Computed values

NbV4Pt5 (space group P4/mmm)
functional: PBEsol
c33: 452.4 GPa
c44: 172.2 GPa
VRH Poisson's ratio: 0.264
isotropic aggregate VP: 5.586 km s⁻¹
transverse wave speed cT in a polycrystalline solid: 3.163 km s⁻¹
Debye characteristic temperature from elastic data: 432.6 K

Al4AgLaGe2 (space group R-3m)
functional: PBEsol
c33: 143.5 GPa
c44: 40.19 GPa
VRH Poisson's ratio: 0.278
isotropic aggregate VP: 5.237 km s⁻¹
transverse wave speed cT in a polycrystalline solid: 2.905 km s⁻¹
Debye characteristic temperature from elastic data: 351.8 K

LaCu2P2 (space group I4/mmm)
functional: PBEsol
c33: 128.9 GPa
c44: 45.31 GPa
VRH Poisson's ratio: 0.302
isotropic aggregate VP: 5.154 km s⁻¹
transverse wave speed cT in a polycrystalline solid: 2.743 km s⁻¹
Debye characteristic temperature from elastic data: 359.5 K

Ti2PBi (space group P6_3/mmc)
functional: PBEsol
c33: 175.5 GPa
c44: 105.1 GPa
VRH Poisson's ratio: 0.261
isotropic aggregate VP: 5.129 km s⁻¹
transverse wave speed cT in a polycrystalline solid: 2.917 km s⁻¹
Debye characteristic temperature from elastic data: 366.6 K

WRaF6 (space group R-3m)
functional: PBEsol
remark: doubtful: it relaxed to a cell whose proportions differ from the given one's by over 8%
c33: 87.10 GPa
c44: 12.39 GPa
VRH Poisson's ratio: 0.358
isotropic aggregate VP: 3.237 km s⁻¹
transverse wave speed cT in a polycrystalline solid: 1.524 km s⁻¹
Debye characteristic temperature from elastic data: 204.4 K

Pd5YMgAs2 (space group P4/mmm)
functional: r2SCAN
c33: 172.8 GPa
c44: 31.16 GPa
VRH Poisson's ratio: 0.383
isotropic aggregate VP: 4.480 km s⁻¹
transverse wave speed cT in a polycrystalline solid: 1.948 km s⁻¹
Debye characteristic temperature from elastic data: 255.0 K

Ga2In5As7 (space group R3m)
functional: PBEsol
c33: 111.7 GPa
c44: 25.74 GPa
VRH Poisson's ratio: 0.288
empirical Vickers hardness estimate: 4.320 GPa

Hf6NO (space group R-3)
functional: PBEsol
c33: 261.5 GPa
c44: 98.84 GPa
VRH Poisson's ratio: 0.271
isotropic aggregate VP: 4.492 km s⁻¹
transverse wave speed cT in a polycrystalline solid: 2.516 km s⁻¹
Debye characteristic temperature from elastic data: 325.2 K

Pt2TiScCa (space group I-4m2)
functional: PBEsol
c33: 153.3 GPa
c44: 29.08 GPa
VRH Poisson's ratio: 0.373
isotropic aggregate VP: 4.205 km s⁻¹
transverse wave speed cT in a polycrystalline solid: 1.895 km s⁻¹
Debye characteristic temperature from elastic data: 231.5 K

Pd8Ta (space group I4/mmm)
functional: PBEsol
c33: 273.6 GPa
c44: 110.1 GPa
VRH Poisson's ratio: 0.342
isotropic aggregate VP: 4.950 km s⁻¹
transverse wave speed cT in a polycrystalline solid: 2.427 km s⁻¹
Debye characteristic temperature from elastic data: 331.2 K

NiCu2Al (space group I4/mmm)
functional: PBEsol
c33: 218.2 GPa
c44: 86.54 GPa
VRH Poisson's ratio: 0.348

GaRu2Sc3 (space group P4/mmm)
functional: PBEsol
c33: 169.3 GPa
c44: 61.37 GPa
VRH Poisson's ratio: 0.290
isotropic aggregate VP: 5.544 km s⁻¹
transverse wave speed cT in a polycrystalline solid: 3.015 km s⁻¹
Debye characteristic temperature from elastic data: 391.5 K

Os2TaMg (space group P4/mmm)
functional: r2SCAN
c33: 278.6 GPa
c44: 98.93 GPa
VRH Poisson's ratio: 0.285
isotropic aggregate VP: 4.721 km s⁻¹
transverse wave speed cT in a polycrystalline solid: 2.587 km s⁻¹
Debye characteristic temperature from elastic data: 344.8 K

IrZrBa (space group P4/nmm)
functional: PBEsol
c33: 41.54 GPa
c44: 11.76 GPa
VRH Poisson's ratio: 0.338
isotropic aggregate VP: 2.938 km s⁻¹
transverse wave speed cT in a polycrystalline solid: 1.452 km s⁻¹
Debye characteristic temperature from elastic data: 162.0 K

Zr2N2O (space group I4/mmm)
functional: PBEsol
c33: 272.9 GPa
c44: 17.67 GPa
VRH Poisson's ratio: 0.386
isotropic aggregate VP: 6.967 km s⁻¹
transverse wave speed cT in a polycrystalline solid: 3.007 km s⁻¹
Debye characteristic temperature from elastic data: 389.4 K

BeS (space group P-3m1)
functional: rev-vdW-DF2
c33: 39.27 GPa
c44: 6.09 GPa
VRH Poisson's ratio: 0.267

RhPt2Al3 (space group P4/mmm)
functional: PBEsol
c33: 218.5 GPa
c44: 92.29 GPa
VRH Poisson's ratio: 0.397
isotropic aggregate VP: 4.827 km s⁻¹
transverse wave speed cT in a polycrystalline solid: 1.995 km s⁻¹
Debye characteristic temperature from elastic data: 279.3 K

ScFeSi (space group I4/mmm)
functional: r2SCAN
c33: 181.1 GPa
c44: 52.75 GPa
VRH Poisson's ratio: 0.236
isotropic aggregate VP: 6.828 km s⁻¹
transverse wave speed cT in a polycrystalline solid: 4.013 km s⁻¹
Debye characteristic temperature from elastic data: 531.2 K

CrTiN (space group P4/nmm)
functional: PBEsol
c33: 528.2 GPa
c44: 134.6 GPa
VRH Poisson's ratio: 0.249
isotropic aggregate VP: 8.961 km s⁻¹
transverse wave speed cT in a polycrystalline solid: 5.179 km s⁻¹
Debye characteristic temperature from elastic data: 791.6 K

InSrP (space group P4/nmm)
functional: r2SCAN
c33: 90.25 GPa
c44: 19.49 GPa
VRH Poisson's ratio: 0.223
isotropic aggregate VP: 4.067 km s⁻¹
transverse wave speed cT in a polycrystalline solid: 2.427 km s⁻¹
Debye characteristic temperature from elastic data: 260.0 K

AuCs5P2 (space group R-3m)
functional: PBEsol
c33: 45.14 GPa
c44: 4.32 GPa
Γ-point frequency of the computational cell's topmost phonon branch: 296.0 1/cm
VRH Poisson's ratio: 0.329
isotropic aggregate VP: 2.325 km s⁻¹
transverse wave speed cT in a polycrystalline solid: 1.174 km s⁻¹

PtTi2Si2 (space group P4/mbm)
functional: r2SCAN
c33: 224.6 GPa
c44: 121.1 GPa
VRH Poisson's ratio: 0.258
isotropic aggregate VP: 6.394 km s⁻¹
transverse wave speed cT in a polycrystalline solid: 3.650 km s⁻¹
Debye characteristic temperature from elastic data: 493.1 K

Al2AgPtTi2 (space group P-6m2)
functional: PBEsol
c33: 195.6 GPa
c44: 38.32 GPa
VRH Poisson's ratio: 0.332
isotropic aggregate VP: 5.245 km s⁻¹
transverse wave speed cT in a polycrystalline solid: 2.631 km s⁻¹
Debye characteristic temperature from elastic data: 352.3 K

Al2IrRu3Ta2 (space group P4mm)
functional: PBEsol
c33: 315.9 GPa
c44: 122.9 GPa
VRH Poisson's ratio: 0.345
isotropic aggregate VP: 5.263 km s⁻¹
transverse wave speed cT in a polycrystalline solid: 2.559 km s⁻¹
Debye characteristic temperature from elastic data: 351.8 K

AlAgY (space group P-6m2)
functional: PBEsol
c33: 106.4 GPa
c44: 44.30 GPa
VRH Poisson's ratio: 0.262
isotropic aggregate VP: 4.923 km s⁻¹
transverse wave speed cT in a polycrystalline solid: 2.797 km s⁻¹
Debye characteristic temperature from elastic data: 335.7 K

Sr2RhAuC (space group P4/mmm)
functional: HSE06
c33: 310.6 GPa
c44: 15.38 GPa
VRH Poisson's ratio: 0.283
isotropic aggregate VP: 3.988 km s⁻¹
transverse wave speed cT in a polycrystalline solid: 2.195 km s⁻¹
Debye characteristic temperature from elastic data: 255.5 K

Hf6PtSe2 (space group P-62m)
functional: PBEsol
c33: 203.6 GPa
c44: 69.95 GPa
VRH Poisson's ratio: 0.316
isotropic aggregate VP: 4.023 km s⁻¹
transverse wave speed cT in a polycrystalline solid: 2.089 km s⁻¹
Debye characteristic temperature from elastic data: 260.8 K

Ta8Ti (space group I4/mmm)
functional: PBEsol
c33: 261.7 GPa
c44: 68.72 GPa
VRH Poisson's ratio: 0.359
isotropic aggregate VP: 4.181 km s⁻¹
transverse wave speed cT in a polycrystalline solid: 1.960 km s⁻¹
Debye characteristic temperature from elastic data: 252.9 K

Zn2CoSc3 (space group P4/mmm)
functional: PBEsol
c33: 122.3 GPa
c44: 61.81 GPa
highest spin moment of any atom: 0.645 Bohr magnetons
VRH Poisson's ratio: 0.280
isotropic aggregate VP: 5.452 km s⁻¹
transverse wave speed cT in a polycrystalline solid: 3.015 km s⁻¹

PtPd2CoSe6 (space group R-3)
functional: HSE06
c33: 77.05 GPa
c44: 17.34 GPa
Γ-point frequency of the computational cell's topmost phonon branch: 255.5 1/cm
VRH Poisson's ratio: 0.345
isotropic aggregate VP: 3.550 km s⁻¹
transverse wave speed cT in a polycrystalline solid: 1.727 km s⁻¹

Hf5Ru4Co (space group P4/mmm)
functional: PBEsol
c33: 372.0 GPa
c44: 75.72 GPa
VRH Poisson's ratio: 0.303
isotropic aggregate VP: 4.889 km s⁻¹
transverse wave speed cT in a polycrystalline solid: 2.600 km s⁻¹
Debye characteristic temperature from elastic data: 341.6 K

In2Ti6N (space group P4/mmm)
functional: HSE06
c33: 174.0 GPa
c44: 80.45 GPa
VRH Poisson's ratio: 0.324